First-principles data

Formula; Space group; System; Functional; Remark; Top optical phonon [cm⁻¹]
AlSr3O; Pm-3m; -; vdW-DF-C09; without LO-TO splitting; 247
TaNb2HfC4; P3m1; -; PET-OMat-S (machine-learned potential); without LO-TO splitting; 601
GeV2S4Se2; P-3m1; -; r2SCAN+rVV10; without LO-TO splitting; 417
InPS3Se; P1; +3% uniaxial strain along [001], other dimensions held; r²SCAN; without LO-TO splitting; 538
Bi3Al2Ga; Imm2; -; r²SCAN; without LO-TO splitting; 284
Ag5Y; F-43m; -; HISS; without LO-TO splitting; 242
HfPtPdAu; I-4m2; -; r²SCAN; without LO-TO splitting; 166
AlMo; Fd-3m; -; r²SCAN; without LO-TO splitting; 363
TiBaF6; Fm-3m; -; LDA; without LO-TO splitting; 665
Ge5Si; I-4m2; -; GGA-PBEsol; without LO-TO splitting; 390
Zn5HgS3Se3; P3m1; -; HSE; without LO-TO splitting; 330
Al3PtNb2; Cmmm; -; PET-OMat-S (machine-learned potential); without LO-TO splitting; 334